When a neutral Ti-on-Cr antisite (next to 3 C and 3 N) in Ti4Cr2C3N3 (space group P3m1) (48-atom cell) is calculated with r2SCAN+rVV10, the density of states within about 0.4 eV of the Fermi energy is 0.214 states/eV per atom, the spin polarisation in the vicinity of the Fermi level is -23.35 %, the net μ_spin per cell is 16.29 μB and the largest local magnetic moment (spin contribution) is 2.413 μB. We ran r2SCAN meta-GGA on the (0001) surface plane of rhombohedral Pd3AuSb8 (palladium gold antimonide) (space group R-3) (7.5 Å film) and found that its γ_surf is 0.9 J/m².